trigonal Nb$_2$C in P$\bar{3}$m1 by DFT-PBE (remark: doubtful) -> mean Fermi velocity ⟨v$_F$⟩ 2.780 10⁵ m/s